Task: estimate the DFT (PBEsol) result for tetragonal PdCu<sub>2</sub>(001) (I4/mmm) (13.4 Å thick layer).
Answer: surface energy 1.97 J m⁻²

Q: What does DFT (r2SCAN) give for the (110) surface of Pt3Sb2 (Ibam) (11.1 Å film)?
A: The surface energy is 1.38 J m⁻².